According to r2SCAN on PBEsol geometries, the basal ⟨a⟩ edge dislocation in Zr (P63/mmc) (Burgers vector 1/3⟨11-20⟩, line along ⟨1-100⟩, glide plane (0001), dipole array with cores 27 Å apart) (remark: not checked against measurements) has an E/L (core + elastic) of 0.759 eV/Å.
At the HSE06 on r2SCAN geometries level, an O atom (bonded to 2 In and 1 Zn; 2.88 Å from the defect) at interstitial H (charge -1; as H on metal; nearest metals In at 1.8 Å, In at 2.9 Å, Zn at 3.3 Å, In at 3.4 Å and Zn at 3.5 Å) in underdense amorphous InGaZnO4 of density 5.24 g/cm³ (remark: such values missed their lab check; a learned potential made the glass; usually not the lowest form at this charge) shows a ¹⁷O QCC (C_Q) of 4.34 MHz.
At the LAK on r2SCAN geometries level, an O atom (neighbours Ga at 1.87 Å (which has 4 O), Ga at 1.88 Å (4 O), In at 2.12 Å (4 O); 2.82 Å from the defect) at an O vacancy (charge +1; the missing O was bonded to 1 In, 1 Ga and 1 Zn; nearest metals Ga at 1.7 Å, In at 1.9 Å, Zn at 2.0 Å, Ga at 3.2 Å and Zn at 3.5 Å) in amorphous phase of In-Ga-Zn-O with 2:1:1 cation stoichiometry (remark: a learned potential made the glass; this form is never the stable one in HSE06) shows a s-projected atomic spin population (PAW sphere) of 0.006 electrons and a p-orbital spin population in the atom's PAW sphere of 0.049 electrons.
According to HSE06-D3//r2SCAN+rVV10, hexafluorobutadiene adsorbed on hydroxylated hexagonal La2O3(0001), with 10.0 OH per nm² (coverage 0.83 per nm², intact) (remark: not checked against measurements; one of several forms of this termination; the surface is metastable, as it has a lower form; a bond of the surface opens) has an E_ads (negative for stable adsorption) of -1.66 eV.